Calculated properties

Task: estimate the r2SCAN result for Cu5Pd6Ge in Cmmm, No. 65.
Answer: imaginary part of the interband dielectric function at 3 eV 10 and imaginary part of the interband dielectric function at 5 eV 5.4

Q: What does r2SCAN give for Zn2PdZr2 in C2/m, No. 12?
A: The imaginary part of the interband dielectric function at 3 eV is 13 and the imaginary part of the interband dielectric function at 5 eV is 7.2.

Task: estimate the r2SCAN result for InBa3Te2O9 in P-3m1, No. 164.
Answer: imaginary part of the interband dielectric function at 3 eV 1.8 and imaginary part of the interband dielectric function at 5 eV 2.7

Q: What does r2SCAN give for Ba2Ag5Al5 in Amm2?
A: The imaginary part of the interband dielectric function at 3 eV is 13 and the imaginary part of the interband dielectric function at 5 eV is 4.6.

Q: What does r2SCAN give for ZnAg4 in C2/m, No. 12?
A: The imaginary part of the interband dielectric function at 0.5 eV is 62, the imaginary part of the interband dielectric function at 0.75 eV is 31, the imaginary part of the interband dielectric function at 1 eV is 14, the imaginary part of the interband dielectric function at 1.25 eV is 7.1, the imaginary part of the interband dielectric function at 1.5 eV is 4.5 and the imaginary part of the interband dielectric function at 2 eV is 2.2.

Q: What does r2SCAN give for Al7Ca in Fm-3m, No. 225?
A: The imaginary part of the interband dielectric function at 3 eV is 10 and the imaginary part of the interband dielectric function at 5 eV is 2.7.

Task: estimate the r2SCAN result for Y2Ir3Zn in R-3m.
Answer: imaginary part of the interband dielectric function at 0.5 eV 77, imaginary part of the interband dielectric function at 0.75 eV 54, imaginary part of the interband dielectric function at 1 eV 49, imaginary part of the interband dielectric function at 1.25 eV 37, imaginary part of the interband dielectric function at 1.5 eV 28 and imaginary part of the interband dielectric function at 2 eV 18

Q: What does r2SCAN give for Sr2CaSn5 in Cmcm?
A: The imaginary part of the interband dielectric function at 0.5 eV is 28, the imaginary part of the interband dielectric function at 0.75 eV is 31, the imaginary part of the interband dielectric function at 1 eV is 27, the imaginary part of the interband dielectric function at 1.25 eV is 24, the imaginary part of the interband dielectric function at 1.5 eV is 26 and the imaginary part of the interband dielectric function at 2 eV is 27.

Q: What does r2SCAN give for Ga4Cu2Y3 in C2/m, No. 12?
A: The imaginary part of the interband dielectric function at 0.5 eV is 56, the imaginary part of the interband dielectric function at 0.75 eV is 30, the imaginary part of the interband dielectric function at 1 eV is 35, the imaginary part of the interband dielectric function at 1.25 eV is 25, the imaginary part of the interband dielectric function at 1.5 eV is 24 and the imaginary part of the interband dielectric function at 2 eV is 13.

Task: estimate the r2SCAN result for ThPd5Cu2 in I4/mmm.
Answer: imaginary part of the interband dielectric function at 3 eV 15 and imaginary part of the interband dielectric function at 5 eV 9.3

Task: estimate the r2SCAN result for Sn3CuPt4Sr2 in P-4m2, No. 115.
Answer: imaginary part of the interband dielectric function at 3 eV 8.0 and imaginary part of the interband dielectric function at 5 eV 5.5

Q: What does r2SCAN give for Be23Ti6 in Fm-3m, No. 225?
A: The imaginary part of the interband dielectric function at 3 eV is 14 and the imaginary part of the interband dielectric function at 5 eV is 7.1.

Task: estimate the r2SCAN result for PtNi in Cmcm, No. 63.
Answer: imaginary part of the interband dielectric function at 0.5 eV 92, imaginary part of the interband dielectric function at 0.75 eV 60, imaginary part of the interband dielectric function at 1 eV 48, imaginary part of the interband dielectric function at 1.25 eV 40, imaginary part of the interband dielectric function at 1.5 eV 31 and imaginary part of the interband dielectric function at 2 eV 27

Q: What does r²SCAN+rVV10 give for Th4GeAsS2 in P2/m, No. 10?
A: The imaginary part of the interband dielectric function at 3 eV is 6.5 and the imaginary part of the interband dielectric function at 5 eV is 7.6.

Q: What does r2SCAN give for Zn5Ag3 in Cmmm, No. 65?
A: The imaginary part of the interband dielectric function at 3 eV is 13 and the imaginary part of the interband dielectric function at 5 eV is 2.6.

Q: What does r2SCAN give for BaMg10Ag2 in Fmmm?
A: The imaginary part of the interband dielectric function at 3 eV is 5.3 and the imaginary part of the interband dielectric function at 5 eV is 1.7.

Q: What does r2SCAN give for PtTa2Ti in Ama2, No. 40?
A: The imaginary part of the interband dielectric function at 3 eV is 15 and the imaginary part of the interband dielectric function at 5 eV is 11.

Q: What does r2SCAN give for AlGa4Pd3Sr2 in P-4m2, No. 115?
A: The imaginary part of the interband dielectric function at 0.5 eV is 89, the imaginary part of the interband dielectric function at 0.75 eV is 43, the imaginary part of the interband dielectric function at 1 eV is 35, the imaginary part of the interband dielectric function at 1.25 eV is 23, the imaginary part of the interband dielectric function at 1.5 eV is 19 and the imaginary part of the interband dielectric function at 2 eV is 9.2.

Q: What does r2SCAN give for Y6IrSe5 in C2/m?
A: The imaginary part of the interband dielectric function at 0.5 eV is 22, the imaginary part of the interband dielectric function at 0.75 eV is 18, the imaginary part of the interband dielectric function at 1 eV is 14, the imaginary part of the interband dielectric function at 1.25 eV is 10, the imaginary part of the interband dielectric function at 1.5 eV is 9.8 and the imaginary part of the interband dielectric function at 2 eV is 6.7.

Q: What does r2SCAN give for ScHf3 in Pmm2?
A: The imaginary part of the interband dielectric function at 3 eV is 18 and the imaginary part of the interband dielectric function at 5 eV is 6.2.

Task: estimate the r2SCAN result for Al2AuFe in P4/mmm, No. 123.
Answer: imaginary part of the interband dielectric function at 0.5 eV 16, imaginary part of the interband dielectric function at 0.75 eV 25, imaginary part of the interband dielectric function at 1 eV 38, imaginary part of the interband dielectric function at 1.25 eV 31, imaginary part of the interband dielectric function at 1.5 eV 25 and imaginary part of the interband dielectric function at 2 eV 19

Task: estimate the r2SCAN result for Fe4CoAl in P4/mmm.
Answer: imaginary part of the interband dielectric function at 3 eV 16 and imaginary part of the interband dielectric function at 5 eV 5.0

Q: What does r2SCAN give for Sc4C2SbTe in P-6m2?
A: The imaginary part of the interband dielectric function at 0.5 eV is 19, the imaginary part of the interband dielectric function at 0.75 eV is 43, the imaginary part of the interband dielectric function at 1 eV is 23, the imaginary part of the interband dielectric function at 1.25 eV is 13, the imaginary part of the interband dielectric function at 1.5 eV is 9.5 and the imaginary part of the interband dielectric function at 2 eV is 13.

Task: estimate the r2SCAN result for InHg10Ba3 in Immm, No. 71.
Answer: imaginary part of the interband dielectric function at 0.5 eV 89, imaginary part of the interband dielectric function at 0.75 eV 62, imaginary part of the interband dielectric function at 1 eV 40, imaginary part of the interband dielectric function at 1.25 eV 33, imaginary part of the interband dielectric function at 1.5 eV 27 and imaginary part of the interband dielectric function at 2 eV 17